First-principles data

Crystal & Space group & System & Theory & Result \\
\hline
Fe1 Nb2 & I4/mcm, No. 140 & (100) surface plane, 9.0 Å film & MEAM (force field) & surface energy 1.99 J/m² \\
Al8 Ni1 Zr2 & P4/mmm, No. 123 & neutral Zr monovacancy (V_Zr), 33-atom cell & TM & density of states within about 0.4 eV of the Fermi level 0.353 states/eV per atom \\